DFT results

According to r²SCAN, an In atom (neighbours O at 2.14, 2.15, 2.18, 2.22, 2.31 and 2.52 Å; nearest metal Zn at 3.03 Å; 2.76 Å from the defect) at interstitial H (charge 0; as H on metal; nearest metals In at 2.0 Å, Ga at 2.1 Å, Ga at 2.7 Å, Ga at 2.7 Å and In at 2.8 Å) in amorphous InGaZnO4 (cooled at 3 K/ps) (remark: a learned potential made the glass; the structure isn't a minimum in HSE06; this form is never the stable one in HSE06) has a local s spin magnetization inside the PAW sphere of -0.002 electrons, a p component of the local spin magnetization in the PAW sphere of -0.002 electrons and a spin-up minus spin-down d occupation in the atom's PAW sphere of 0.000 electrons.